formula; space group; functional; volume [Å³/atom]
Rb5I3Br2; C2/m; r2SCAN+rVV10; 45.1
CsSrNbO4; P21/m; r²SCAN; 22.4
K2Na2AcO4; C2/m; r²SCAN; 19.6
Mn2VGe; P4/mmm; r²SCAN; 14.1